Task: estimate the optPBE-vdW result for Pt substituting for As in Cu3AsS4 in Pmn21 (1 in 4).
Answer: density of states within about 0.4 eV of the Fermi level 0.338 states/eV per atom

Q: What does LDA give for AlCNb2 MAX phase?
A: The density of states within about 0.4 eV of the Fermi level is 0.380 states/eV per atom.

Q: What does PBEsol give for a neutral Al-on-Ni antisite (site 1 of 2) in AgAl6CuNi2 in P3m1 (40 atoms/cell)?
A: The density of states within about 0.4 eV of the Fermi level is 0.253 states/eV per atom.

Task: estimate the r2SCAN+SOC result for Se substituting for Cl (3-fold site) in Cl10K4OW2 in Fmmm (1 in every 20 substituted).
Answer: density of states within about 0.4 eV of the Fermi level 0.448 states/eV per atom

Task: estimate the PBEsol result for a neutral Hf vacancy (15-fold site) in Hf10PtSb5 in C2 (32 atoms/cell).
Answer: density of states within about 0.4 eV of the Fermi level 0.716 states/eV per atom

Q: What does r2SCAN+D3(BJ) give for IrLaO6Sb in P312?
A: The density of states within about 0.4 eV of the Fermi level is 0.396 states/eV per atom, the spin polarisation near the Fermi level is -70.91 % and the largest spin moment on one atom is 0.538 μB.

Task: estimate the rVV10 result for As substituting for P in MgPPt5 in P4/mmm (1 in every 4 substituted).
Answer: density of states within about 0.4 eV of the Fermi level 0.423 states/eV per atom

Task: estimate the r2SCAN result for Pb substituting for Nb (5-fold site) in Ba2Nb5O9 in P4/mmm (1 in every 10 substituted).
Answer: density of states within about 0.4 eV of the Fermi level 0.200 states/eV per atom

Q: What does LDA give for Cu substituting for Ag in Ag2BeSnTe4 in I-42m (1 in every 8 substituted) (remark: doubtful: the average over energy may be far from the value at the Fermi level itself, and can even change the other way)?
A: The density of states within about 0.4 eV of the Fermi level is 0.270 states/eV per atom.

Task: estimate the r2SCAN result for a neutral Si vacancy (next to 2 Hf, 2 Si and 4 Ti) in HfSi8Ti2V in P1 (36 atoms/cell).
Answer: density of states within about 0.4 eV of the Fermi level 0.322 states/eV per atom

Task: estimate the LDA result for Mg4SrZn in Pmma.
Answer: density of states within about 0.4 eV of the Fermi level 0.491 states/eV per atom

Task: estimate the LDA result for Se substituting for Te (3-fold site) in hexagonal Sb2Te in P-3m1 (8.33% Se-doped) (remark: doubtful).
Answer: density of states within about 0.4 eV of the Fermi level 0.164 states/eV per atom